When tetragonal K$_{3}$CoO$_{4}$ (#121) is calculated with r2SCAN meta-GGA, the volume is 18.0 Å³ per atom. When Heusler LuNi2Sn (Fm-3m) is calculated with r2SCAN meta-GGA, the energy of formation is -0.47 eV per atom. In the lab, Hg (rhombohedral, R-3m) shows a density of 14.2 g/cm³ (220 K). In the lab, Hg (solid, R-3m) shows a cohesive energy of 15.5 kcal/mol. We ran DFT (PBE) on Hg (Pm-3n) and found that its density is 10.53 g/cm³, its energy above competing phases is 5 meV/atom and its cohesive energy is 0.18 eV/atom. When PbI2 (P-3m1) is measured, the density is 6.16 g/cm³ (specific gravity) and the cohesive energy is 139.7 kcal/mol. We ran DFT (PBE) on orthorhombic PbI$_{2}$ (#64) and found that its density is 5.04 g/cm³, its energy above competing phases is -674 meV/atom and its cohesive energy is 2.53 eV/atom. When tetragonal KSrBi (#129) is calculated with r2SCAN meta-GGA, the density is 4.03 g/cm³ and the cohesive energy is 2.49 eV/atom. We ran r2SCAN meta-GGA on monoclinic U$_{2}$BC (#11) (no spin) and found that its volume is 13.9 Å³ per atom. When monoclinic Hg$_{2}$As$_{2}$PI (#15) is calculated with HSE06 hybrid DFT, the computed band gap is 1.47 eV. When Li2NiGe (R-3m) is calculated with r2SCAN meta-GGA, the net moment is 0.00 μB per atom. We ran r2SCAN meta-GGA on orthorhombic KCuThSe$_{3}$ (#63) and found that its energy of formation is -1.55 eV per atom. Measurements on Cu2O(SO4) (C2/m) find a density of 4.171 g/cm³ (dolerophanite, 298 K, X-ray diffraction). When dolerophanite (Cu$_{2}$O(SO$_{4}$)) is calculated with r2SCAN meta-GGA, the density is 4.17 g/cm³, the energy above competing phases is 17 meV/atom and the cohesive energy is 4.21 eV/atom. When tetragonal CeCs₂I₄Cl₂ (I4/mmm) is calculated with r2SCAN meta-GGA, the density is 4.09 g/cm³, the energy above competing phases is 31 meV/atom and the cohesive energy is 3.28 eV/atom. When orthorhombic RbMnF$_{5}$ (#71) is calculated with r2SCAN+U, the volume is 15.2 Å³ per atom. We ran r2SCAN+U on K2Ni2CoF9 (Cmmm) and found that its computed least direct gap is 1.68 eV. When MnCuZn (I4mm) is calculated with r2SCAN meta-GGA, the energy of formation is -0.07 eV per atom. We ran r2SCAN+rVV10 on tetragonal Tl$_{2}$PtSnS$_{4}$ (#140) and found that its density is 7.19 g/cm³ and its cohesive energy is 3.80 eV/atom. When orthorhombic LaPdIn$_{2}$ (#63) is calculated with r2SCAN meta-GGA, the computed band gap is 0.00 eV.